Simulation summary

| Compound | Space group | System | Functional | Remark | Result |
|---|---|---|---|---|---|
| Cd2AsI | I-42d | at 1 GPa | SevenNet-0 (machine-learned potential) | without LO-TO splitting | highest zone-center phonon frequency 222 cm-1 |
| Sc2TiO | P63/mmc | - | hybrid DFT (HSE06) | - | lowest optical phonon at the zone centre (negative if imaginary) 81.85 cm⁻¹ |
| ordered Sn0.5Ge0.5 | #166 | biaxially strained by -2% in the (0001) plane | PET-OMat-S (machine-learned potential) | - | energy relative to the unstrained cell 6.328 meV/atom; mean in-plane stress, positive in tension -1.637 GPa |
| Al4 As3 N1 | #38 | (001) biaxial strain, ε∥ = +1.5%, ε⊥ = 0 | DFT (r2SCAN) | - | energy relative to the unstrained cell 5.067 meV/atom; mean in-plane stress, positive in tension 2.742 GPa |